DFT results

## wurtzite AlN in P6$_3$mc, #186, Ca–H defect pair (Ca$_\text{Al}$–H$_\text{i}$), total spin moment of 0 μB in the 0 charge state and 1 μB in the -1 charge state, with a metastable structure in the -1 charge state
r2SCAN + one-dimensional multiphonon theory with HSE06 coupling results
remark: one charge is never the lowest (negative U); one vibration describes it poorly; other routes probably dominate; such values missed their lab check badly, and real capture can be far faster
direct multiphonon capture cross-section at 300 K (hole capture at charge -1): 2.9e-18 cm²

## interstitial C defect in the near-interface region of an Al$_2$O$_3$/4H-SiC(0001) stack, 4.4 Å deep in a-Al$_2$O$_3$ on C-face 4H-SiC (000$\bar{1}$), interface 2, bonded to 1 Al and 2 O in charge state +2, to 3 Al and 1 O in charge state -2
HSE06 results
remark: one site in one model; includes a wider rearrangement of the stack; this method missed its lab check
transition level above valence band of 4H-SiC (+2/0): 1.51 eV
transition level below conduction band of 4H-SiC (+2/0): 1.63 eV
transition level above valence band of amorphous Al2O3 (+2/0): 3.55 eV
transition level below conduction band of amorphous Al2O3 (+2/0): 1.89 eV
transition level above valence band of 4H-SiC (0/-1): 1.85 eV
transition level below conduction band of 4H-SiC (0/-1): 1.29 eV

## antipolar orthorhombic (Pbca) ZrO2 with N on 1.56% of the anion sites and Cl on 1.56% of the anion sites, stress-free, Zr32O62NCl cell
HSE06 on r2SCAN+rVV10 geometries results
remark: not checked against measurements
highest filled level relative to the polar Pca21 phase's (aligned at the anions): 0.03 eV
lowest empty level relative to the polar Pca21 phase's (aligned at the anions): -0.12 eV

## zinc-blende ZnS in F-43m, N on S's site, net spin 0 μB at charge +1 and 1 μB at charge 0
HISS results
remark: it has rearranged away from the named sites; a lower electronic state was found; such values missed their lab check
vertical emission energy if radiative (electron capture at charge +1): 0.08 eV
vertical photoionization energy (hole release from charge +1): 3.84 eV

## clean Ta(110), C atom (in C5H12AlO; bonded to 2 H and Al, and to 3 Ta of the surface) of reacted AlMe2(OiPr) (split into C5H12AlO (on Ta) and H (on Ta)), coverage = 0.81/nm2
r2SCAN on r2SCAN+rVV10 geometries results
remark: other products may be lower
Bader charge of C (ground state): -1.26 e
Bader charge of C (with the core hole, counting its charge): -1.58 e
adsorbate's gain of Bader electrons with the core hole (which overstates the charge transfer): 0.70

## the aqueous cleavage of the Si-N bond of SiF3-N(SiH3)2 (a cluster model of silicon nitride) by OH⁻, 4 further explicit waters, etchant at 1 mol/L, associative path
ωB97M-V/SMD//B3LYP-D4 results
remark: this method missed its lab check; no saddle was found, so a constrained structure stands in for it
electronic energy of the first transition state relative to the separated reactants (Si-O forms): -26.8 kJ/mol

## (100) surface of MgO, initially bare, where 11.4 O per nm² are each replaced by 2 F, recoil ejection of MgF from the surface, 13.8 eV outward recoil normal to the surface applied to all of MgF including shared ligands, one trajectory, 4 Mg-F and 1 F-Mg bonds to the surface, Mg 0.45 Å below the highest atom, A = 1.41 nm², T = 0 K
r2SCAN molecular dynamics results
greatest force pulling the MgF back: 3.89 eV/Å
rise of the MgF at the greatest force: 1.59 Å
angle of its flight from the normal (as the MgF comes clear): 31 degrees
kinetic energy of its lateral motion (as the MgF comes clear): 0.48 eV
kinetic energy of its rotation and vibration (as the MgF comes clear): 1.19 eV
kinetic energy of the slab (as the MgF comes clear): 1.00 eV

## layered hexagonal phase of AlN containing strontium at 8.33% and zirconium at 8.33% of the cation sites, constrained to stay flat, fully relaxed, single Al$_{40}$Sr$_4$Zr$_4$N$_{48}$ SQS
r²SCAN results
remark: not checked against measurements
lattice constant a: 3.411 Å
lattice constant c: 4.362 Å

## HI(ads) → H(ads) + I(ads) on Ru(0001) at 11.8 nm⁻² O precoverage, periodic surface cell of 1.02 square nanometres
RPBE//rev-vdW-DF2 results
remark: the saddle is mainly another motion than the bond's breaking
reverse activation barrier from the separately adsorbed products: 0.84 eV

## amorphous InGaZnO_x (In/Ga/Zn molar ratio 2/3/1), Zn atom (bonded to 4 O; 3.70 Å from the defect) at interstitial H (charge -1; as H on metal; nearest metals In at 1.8 Å, Zn at 1.9 Å, Ga at 2.3 Å, In at 2.6 Å and In at 3.5 Å)
LAK on r2SCAN geometries results
remark: such values missed their lab check; a learned potential made the glass; usually not the lowest form at this charge; includes a lasting rearrangement of the glass
quadrupole coupling C_Q of ⁶⁷Zn: -13.9 MHz

## wurtzite GaN, P–F defect pair (P$_\text{N}$–F$_\text{i}$), total spin moment of 0 μB in the +3 charge state and 1 μB in the +2 charge state, with a metastable structure in the +3 charge state
r²SCAN results
remark: it has rearranged away from the named sites; one charge is never the lowest (negative U); one charge would lose its carrier to a band; such barriers missed their lab check, and real ones can be far lower
Marcus capture barrier (electron capture at charge +3): 2.10 eV
classical capture barrier from the configuration-coordinate curves (hole capture at charge +2): 0.34 eV
Marcus capture barrier (hole capture at charge +2): 0.33 eV

## AlCV$_2$ in P6$_3$/mmc, #194, vacancy-assisted Au migration, on the Al sublattice, in a pair with one Al vacancy
optB86b-vdW on r2SCAN geometries results
remark: the same calculation in r2SCAN missed its lab check
activation energy of diffusion at a fixed vacancy concentration: 0.71 eV